DFT results

Compound	Symmetry	System	Functional	Remark	Result
Tb₄Se₅	#87	-	isotropic Eliashberg theory in r²SCAN	-	isotropic Eliashberg T_c 0.1 K
KAlF₄	#11	-	DFT (r2SCAN)	-	mass density 2.89 g cm⁻³; signed distance to the hull of all other phases (positive above) -9 meV/atom; crystal binding energy relative to isolated atoms 4.98 eV per atom
Ca₇W₄O₁₉	#12	-	r²SCANh	-	magnetic moment per atom 0.00 μB/atom
Ta₄NiGa	#97	-	DFT (r2SCAN)	-	mass density 14.62 g cm⁻³; signed distance to the hull of all other phases (positive above) 35 meV/atom; crystal binding energy relative to isolated atoms 6.80 eV per atom; total DOS at the Fermi energy 0.91 per eV per atom
Sr(N3)2	Fddd	-	a calculation of effective masses (r²SCAN on HSE06's structure, without spin-orbit coupling)	-	electron effective mass for density of states calculations 1.02 m₀; m*_DOS,h 18.42 m₀; ⟨m_h*⟩ 5.34 m₀; minimum interband spacing to the next-higher band over near-edge electron states 0.57 eV; m*_e along the lightest axis 0.58 m₀; heaviest principal electron mass 2.82 m₀
NaLiGeF₆	#149	-	r²SCAN+rVV10	-	volume per atom 11.5 Å3/atom
C40 VSi2	P6422	double counting: fixed, kelvin: 600, wavelength: 633	r²SCAN+DMFT at 600 K with a fixed double counting, paramagnetic, from the conductivity under 0.5 eV	-	DMFT plasma frequency from the optical conductivity below 0.5 eV 3.37 eV
Y₃Al₄	#71	-	DFT (r2SCAN)	the magnetic order is undecided	maximum atomic magnetic moment μ_max 0.19 μB; J_s 0.07 T; Fermi-level spin polarization magnitude 22 %; E(lowest non-FM order) − E(FM) 1 meV per magnetic atom
Na₂Sn₂Bi	#65	-	Meep, on r²SCAN+rVV10	-	WGP extinction ratio at 193 nm 7.3 dB; pass-axis transmittance of the wire grid at 193 nm 26 %
ScTi₂N₃	#71	-	DFT (r2SCAN)	-	r2SCAN resistivity of a square wire of width 8 nm at 300 K, including any spin-orbit correction 25.3 micro-ohm cm; r2SCAN Drude scattering time τ of electrons at 300 K, including any SOC correction 6.9 fs; ρ_ph(77 K) from Ziman's formula (r2SCAN, with any SOC correction) 1.28 micro-ohm cm; plasma frequency ω_p (r²SCAN, with any spin-orbit correction) 6.08 eV; phonon-limited TCR at 300 K (r2SCAN, including any SOC correction) 0.454 % per K; r2SCAN electrical resistivity anisotropy ratio (max/min, including any SOC correction) 1.30
Ti₅Si₃B	#193	-	DFT (r2SCAN)	-	width of the photon-energy interval showing hyperbolic behaviour 0.00 eV; chroma C* 4; lightness L* 77; a* (+ red, − green) -3; b* 3; minimum plasma energy over polarizations 2.39 eV
D024 TiPd₃	-	-	G₀W₀@r²SCAN	-	excited-electron lifetime at 2 eV from one-shot GW 2.86 fs; inelastic mean free path (IMFP) of 2 eV electrons from G₀W₀ 1.2 nm; inelastic mean free path (IMFP) of 5 eV electrons from G₀W₀ 1.1 nm; hot-hole lifetime at 2 eV (G0W0) 11.8 fs; hole IMFP at 2 eV (G0W0) 2.6 nm